Calculated properties

Task: estimate the RPBE on r2SCAN+rVV10 geometries result for one scandium atom on free-standing monolayer 1H-WS2 with a vacancy of one tungsten and three of its sulfur neighbours (cut from the upper face) (remark: the same calculation in r2SCAN+rVV10 missed its lab check).
Answer: E_sheet + E_free atom − E_sheet+atom at the most stable site 5.70 eV, transition-state energy relative to the isolated atom, for passage through the sheet -5.34 eV, ΔE_min (ref. adatom on pristine sheet) -4.52 eV and saddle-point energy for permeation through the sheet, relative to an adatom on the pristine sheet -4.16 eV

Q: What does r2SCAN give for O trapped at a vacancy of C in TiC (Fm-3m) (O next to 6 Ti) (remark: rough, from a coarse k-mesh)?
A: The relaxation volume is -1.6 Å^3.

Q: What does rev-vdW-DF2 give for P (Cmce) (black-phosphorus-type structure, axes a < c < b, in tension along [100], other stresses relaxed)?
A: The true stress at 1% tensile strain is 1.37 GPa, the true stress at 2.5% tensile strain is 3.12 GPa, the true stress at 5% tensile strain is 5.34 GPa, the true stress at 7.5% tensile strain is 7.05 GPa, the true stress at 10% tensile strain is 8.88 GPa and the true stress at 12.5% tensile strain is 10.9 GPa.

Task: estimate the LAK on r2SCAN geometries result for Zn2SnO4 (P4122) with Ge on 12.5% of the Zn sites (3.1×10²¹ cm⁻³) (periodic array of neutral dopants, site beside 4 O, at the undoped r2SCAN lattice, site symmetry 2, no spin-orbit coupling) (remark: not checked against measurements; another form is close in energy, and other methods may prefer it).
Answer: change in energy with doping of the lowest level arising from valence band edge splitting -0.056 eV, spectral weight of the lowest sublevel of the split valence band edge 47 %, Ev(doped) − Ev(undoped) for the second-lowest sublevel of the split edge 0.016 eV and VBM spectral weight (second split component from the bottom) 43 %

Task: estimate the PBEsol on rescaled r2SCAN geometries result for B trapped at a vacancy of N in TaN (P-62m) (B next to 5 Ta) (remark: not checked against measurements).
Answer: binding energy of interstitial boron to the vacancy excluding ZPE (positive for attraction) 4.49 eV and zero-point-corrected vacancy binding energy E_bind of interstitial B (ZPE from r2SCAN, positive when binding is favorable) 4.48 eV

Q: What does rev-vdW-DF2 give for an ordered monolayer of the sulfonic acid C18H38O3S (R-SO3H → RSO3* + ½ H2, R = octadecyl) on W(110) (clean surface) (remark: this kind of calculation missed its lab check)?
A: The optimal packing density among 3.54, 4.04 and 4.72 (lowest energy per molecule) is 4.72 molecules/nm².

Q: What does RPBE//rev-vdW-DF2 give for SiH3SiH2SiH2 adsorbed on Si-terminated CoSi2(111) precovered with 2.7 Me-amd per nm² (1.49 nm² cell, Me-amd: N,N'-dimethylacetamidinate) (remark: the same calculation in rev-vdW-DF2 missed its lab check on clean surfaces; a pose with a barely broken bond is lower; an adsorbed state may be short-lived; the layer has a lower arrangement that the search missed; the clean surface was searched harder than the layer; the clean surface's cell may differ in width)?
A: The change in adsorption energy relative to the clean surface (positive = weaker binding) is 0.56 eV.

Task: estimate the r2SCAN result for an O atom (of a hydroxyl; neighbours In at 2.17 Å (which has 6 O), In at 2.23 Å (6 O); H at 0.986 Å; 0.99 Å from the defect) at interstitial H (charge -1; as a hydroxyl; nearest metals Zn at 2.5 Å, In at 2.6 Å, In at 2.6 Å, Zn at 2.7 Å and In at 2.9 Å) in amorphous In-Zn oxide (In:Zn = 2:1) (remark: such values missed their lab check; a learned potential made the glass; it may ionize in a larger cell; metals trap two of the electrons, and in HSE06 such forms are almost never as stable as charge +1; includes a lasting rearrangement of the glass).
Answer: ¹⁷O quadrupolar coupling constant C_Q -5.02 MHz and EFG asymmetry parameter η 0.67

Task: estimate the rev-vdW-DF2 result for an ordered monolayer of the phosphonic acid C8H19O3P (R-PO(OH)2 → RPO3H* + H*, R = octyl, H* on a surface anion) on bare rutile SnO2(110) (3.11 molecules per nm², 2 per cell) (remark: sensitive to the slab's thickness; a proton has passed between the heads, so the equation gives their average form).
Answer: gauche defect count of the molecular tails 0 per cell, average number of bonds between adsorbate and surface, Nb 1.5 per molecule and average length of the bonds between the molecule's oxygen and surface tin 2.10 Å

Task: estimate the rev-vdW-DF2 result for a lone H ad-atom directly on InP(110), with no layer in between (remark: the same calculation in r2SCAN+rVV10 missed its lab check on barriers).
Answer: Ea for hopping along the fast-diffusion direction 1.285 eV and adatom migration barrier for hopping in the second most favourable direction 1.315 eV

Q: What does r2SCAN+rVV10 give for a free-standing (0001) film of 6 cation layers cut from wurtzite (P63mc) AlN (2×2 cell, with 1 × (NH2⁻ added on the positive face and H⁺ added on the negative face) per 33 Å² cell) (remark: not checked against measurements; unsure, as the film's gap is nearly or fully closed in r2SCAN+rVV10; only metastable; rough)?
A: The E(triplet) − E(singlet) is -0.5 eV.

Q: What does DD-r2SCAN give for an Ag_Ga center in zinc-blende gallium arsenide (F-43m, No. 216) (net spin 2 μB at charge 0 and 1 μB at charge -1) (remark: the carrier changes its orbital on the way; from an extrapolated curve; such barriers missed their lab check, and real ones can be far lower)?
A: The ΔEb for electron capture, q = 0 (classical, from potential energy curves along the configuration coordinate) is 2.19 eV and the ΔEb for hole capture, q = -1 (classical, from potential energy curves along the configuration coordinate) is 0.28 eV.

Task: estimate the r2SCAN-D4//ωB97X-D3(BJ) result for the gas-phase ligand exchange GaH(CH3)2 + SiH4 → GaH2(CH3) + SiH3CH3 (remark: not checked against measurements).
Answer: enthalpy of activation at 298 K (singlet pathway, from separated reactants) 97.1 kJ/mol

Task: estimate the PBEsol result for interstitial Pd in hexagonal La2O3 (P-3m1) (in the lowest form on its migration path) (remark: a rival form or path lies close; not checked against measurements).
Answer: relaxation volume of the defect with charge +2, electron chemical potential at the VBM 20.6 Å^3 and relaxation volume (charge state +2, electron reservoir at the CBM) 21.3 Å^3

Q: What does rev-vdW-DF2 give for the band of the O-H stretch of hydrogen-bonded OH bonded to two Al (2 modes per cell) at the reacting site after the step O-SiMe3* + TiCl4 → O-TiCl3* + SiMe3Cl (earlier: SiMe3(NMe2) binds at O-H and loses NMe2 as HNMe2) on surface-hydroxylated α-Al2O3(0001) with bridge-bonded OH at an areal density of 15.3 nm⁻² (1.4 nm² cell) (remark: such values missed their lab check in r2SCAN+rVV10; the product may have lower forms)?
A: The harmonic freq. (intensity-weighted avg.) is 3584 1/cm.

Task: estimate the HSE06 result for an As dangling bond (backed by two Ga and one As) with added F near the interface of Al2O3 on As-terminated GaAs(001) (1.2 Å into the GaAs from interface 2, the lower As-terminated (001) face of GaAs against Al2O3) (remark: one site in one model; the passivant doesn't stay bonded at the defect; the defect moves or rebonds away from this site; its depth differs with its charge).
Answer: net magnetic moment (spin only) in charge state -2 0.00 Bohr magnetons, distance from the F atom to its nearest bonded neighbor, Al, in the -2 charge state 1.778 Å and atomic charge of F in the intrinsic atomic orbital basis, charge state -2 -0.49 e